DFT results

Crystal	Space group	Functional	Remark	γ_surf [J/m²]
As₇Hg₇MoP₆ (101̄4)	R3	r2SCAN+rVV10	perhaps lowered by a distortion	0.4